Calculated properties

[SOGGA] tetragonal Co4RuSi5 (cobalt ruthenium silicide) (P4/m, no. 83) (remark: doubtful: it includes the strain energy of another functional's geometry): energy of formation = -0.64 eV/atom
[vdW-DF-cx] monoclinic ordered Cd0.6Zn0.4Te (Cm, no. 8) (remark: doubtful: it includes the strain energy of another functional's geometry): energy of formation = -0.30 eV/atom
[SevenNet-0 (machine-learned potential)] hexagonal NaScTe2 (sodium scandium telluride) (P63/mmc, no. 194): energy of formation = -1.23 eV/atom
[GAM] tetragonal intermetallic URuSn5 (P4/mmm, no. 123) (remark: doubtful): energy of formation = -0.22 eV/atom
[SevenNet-l3i5+D3(BJ) (machine-learned potential)] rhombohedral BaPb2Nb2O8 (barium lead niobium oxide) (R3m, no. 160): energy of formation = -2.21 eV/atom
[PET-OMat-S (machine-learned potential)] rhombohedral intermetallic WMoRuCo3 (R3m, no. 160): energy of formation = 0.09 eV/atom
[mBEEF] Sn3Se4 (Pbam) (remark: doubtful: it includes the strain energy of another functional's geometry): energy of formation = -0.29 eV/atom
[MACE-MPA-0 (machine-learned potential)] tetragonal intermetallic Mg2GdCu (I4/mmm, no. 139): energy of formation = 0.07 eV/atom
[TM] tetragonal tungsten(IV) oxide (WO2) (I41/amd, no. 141) (remark: doubtful: it includes the strain energy of another functional's geometry): energy of formation = -1.73 eV/atom; vs measured: WO2 (P21/c): formation enthalpy -563 kJ/mol (298 K)
[SevenNet-l3i5 (machine-learned potential)] In3Ga2As5 (C2): energy of formation = -0.28 eV/atom
[SevenNet-0 (machine-learned potential)] tetragonal MnPt2Sb (manganese platinum antimonide) (I4/mmm, no. 139) (remark: doubtful: it relaxed to a cell whose proportions differ from the given one's by over 8%): energy of formation = -0.22 eV/atom
[TPSS] tetragonal HfTi4MoSi4 (hafnium titanium molybdenum silicide) (P4/m, no. 83) (remark: doubtful: it includes the strain energy of another functional's geometry): energy of formation = -0.79 eV/atom
[MS0] Au2Ag2SnBi (Cmcm) (remark: doubtful: it includes the strain energy of another functional's geometry): energy of formation = -0.09 eV/atom
[vdW-DF-C09] LiSr4TaNb2O12 (I4/mmm) (remark: doubtful: it includes the strain energy of another functional's geometry): energy of formation = -3.29 eV/atom
[MACE-MPA-0 (machine-learned potential)] Sn4HfZr3S12 (Pm): energy of formation = -1.12 eV/atom
[MACE-MPA-0 (machine-learned potential)] monoclinic Cr2Ta2C3 (chromium tantalum carbide) (C2/m, no. 12): energy of formation = -0.46 eV/atom
[HSE06] trigonal Ba3CaRu2Se9 (barium calcium ruthenium selenide) (P-3m1, no. 164) (remark: doubtful: it includes the strain energy of another functional's geometry): energy of formation = -1.00 eV/atom
[PBEsol] orthorhombic intermetallic Nb2PtAg3 (Pmm2, no. 25): energy of formation = -0.02 eV/atom
[r²SCAN+D3(BJ)] orthorhombic ReMo3S6Te2 (Imm2, no. 44): energy of formation = -0.70 eV/atom
[WC] rhombohedral Cs4MgAs2 (cesium magnesium arsenide) (R-3m, no. 166) (remark: doubtful: it includes the strain energy of another functional's geometry): energy of formation = -0.42 eV/atom
[r2SCAN] orthorhombic AlInPSb (P2221, no. 17): energy of formation = -0.33 eV/atom
[RPA@r²SCAN] orthorhombic intermetallic PtAu (Cmmm, no. 65) (remark: doubtful: it includes the strain energy of another functional's geometry): energy of formation = 0.04 eV/atom
[r²SCAN+rVV10] HfSnPt2S8 (P2/m): energy of formation = -0.83 eV/atom
[PET-OMAD-S (machine-learned potential)] monoclinic Bi3SbSe3 (P21/m, no. 11): energy of formation = -0.20 eV/atom
[OFR2] tetragonal dizirconium silicide (Zr2Si) (I4/mcm, no. 140): energy of formation = -0.80 eV/atom; vs measured: formation enthalpy -50 kcal/mol (CuAl2 type, 298 K)
[OFR2] tetragonal intermetallic SrNiPtSn2 (P4/nmm, no. 129) (remark: doubtful: it includes the strain energy of another functional's geometry): energy of formation = -0.63 eV/atom
[mBEEF] monoclinic Al4GaInN2As4 (C2/m, no. 12) (remark: doubtful: it includes the strain energy of another functional's geometry): energy of formation = -0.19 eV/atom
[PBEsol] Nb2PtAl3 (R-3m): energy of formation = -0.66 eV/atom
[r2SCAN] Fe3PtPdNi7 (Fmmm), Fmmm order with 80% unlike pairs: energy of formation = -0.15 eV/atom
[RPA@r²SCAN] trigonal intermetallic CuAuNiSn2 (P3m1, no. 156): energy of formation = -0.11 eV/atom
[HSE06] Sc3Pd2Ag (P4/mmm) (remark: doubtful: it includes the strain energy of another functional's geometry): energy of formation = -0.80 eV/atom
[PBEsol] orthorhombic Sn2NbTaZrHf (Aem2, no. 39): energy of formation = -0.37 eV/atom